DFT results

PBEsol on HSE06 geometries gives aluminum-site calcium adjacent to aluminum-site beryllium in w-AlN (charge -1, spin 1/2, about C1 symmetry, nucleus: Al with 4 N at 1.85 to 1.92 Å, 1.92 Å from the atom with the most spin) (remark: the isotropic part lacks core polarization) a ²⁷Al Fermi contact coupling A_iso of -17.4 MHz and a b(²⁷Al) = (A_∥ − A_iso)/2 of 0.74 MHz.